DFT results

formula	system	functional	remark	result
amorphous In-Ga-Zn-O (In:Ga:Zn = 1:3:6)	O atom (neighbours Ga at 1.84 Å (which has 4 O), Zn at 1.93 Å (4 O), In at 2.21 Å (6 O); 3.0 Å from the defect) at an O vacancy (charge +2; the missing O was bonded to 1 Ga and 3 Zn; nearest metals Zn at 2.0 Å, Zn at 2.0 Å, Ga at 2.2 Å, Zn at 2.8 Å and Ga at 3.0 Å), 1 eV broadening, energies calibrated against the measured ZnO peak	r2SCAN with half a core hole	such values missed their lab check; a learned potential made the glass; includes a lasting rearrangement of the glass	X-ray absorption onset E_onset at the O K edge (0.25 Mb criterion) 531.48 eV; absorption-weighted mean photon energy ⟨E⟩ at the O K edge from 528 to 548 eV 538.79 eV; O K-edge NEXAFS peak position (1st of 3) 534.1 eV; O K-edge XAS peak position (peak 2 of 3) 537.3 eV; O K-edge XANES peak position (peak 3 of 3) 544.6 eV
amorphous oxide of In and Zn in the atomic ratio 1:3	O atom (neighbours Zn at 1.94 Å (which has 4 O), Zn at 1.96 Å (4 O), In at 2.10 Å (5 O), Zn at 2.15 Å (4 O)), quenched, defect-free, sample ID 6, 1 eV broadening applied, energy calibrant: measured ZnO peak	LAK with a full core hole on r2SCAN geometries	such values missed their lab check; a learned potential made the glass	X-ray absorption onset E_onset at the O K edge (0.25 Mb criterion) 531.77 eV; absorption-weighted mean photon energy ⟨E⟩ at the O K edge from 528 to 548 eV 538.45 eV; O K-edge NEXAFS peak position (1st of 4) 534.7 eV; O K-edge XAS peak position (peak 2 of 4) 537.0 eV; O K-edge XANES peak position (peak 3 of 4) 541.1 eV; energy of the 4th of 4 peaks in the oxygen K-edge X-ray absorption spectrum 546.8 eV
amorphous In-Ga-Zn-O (In:Ga:Zn = 1:2:1)	O atom (neighbours Ga at 1.90 Å (which has 4 O), Zn at 1.99 Å (4 O), Zn at 2.00 Å (5 O), In at 2.19 Å (5 O)), sample from quench run 5, no defects, structurally rearranged to lower energy, line broadening of 1 eV, absolute energy scale set by the measured peak of ZnO	r2SCAN with half a core hole	such values missed their lab check; a learned potential made the glass	X-ray absorption onset E_onset at the O K edge (0.25 Mb criterion) 532.17 eV; absorption-weighted mean photon energy ⟨E⟩ at the O K edge from 528 to 548 eV 539.21 eV; O K-edge NEXAFS peak position (1st of 3) 535.4 eV; O K-edge XAS peak position (peak 2 of 3) 541.4 eV; O K-edge XANES peak position (peak 3 of 3) 546.1 eV
amorphous In-Zn oxide (In:Zn = 5:1)	O atom (neighbours Zn at 2.06 Å (which has 5 O), In at 2.15 Å (5 O), In at 2.24 Å (6 O), In at 2.40 Å (5 O); 3.84 Å from the defect) at an O vacancy (charge 0; the missing O was bonded to 4 In; nearest metals In at 1.8 Å, In at 2.0 Å, In at 2.8 Å, In at 2.8 Å and In at 3.7 Å), 1 eV broadening, energy scale calibrated to ZnO's measured peak	LAK with a full core hole on r2SCAN geometries	such values missed their lab check; a learned potential made the glass; the structure isn't a minimum in HSE06; it may ionize in a larger cell; includes a lasting rearrangement of the glass	X-ray absorption onset E_onset at the O K edge (0.25 Mb criterion) 531.29 eV; absorption-weighted mean photon energy ⟨E⟩ at the O K edge from 528 to 548 eV 538.24 eV; O K-edge NEXAFS peak position (1st of 3) 532.7 eV; O K-edge XAS peak position (peak 2 of 3) 534.2 eV; O K-edge XANES peak position (peak 3 of 3) 535.9 eV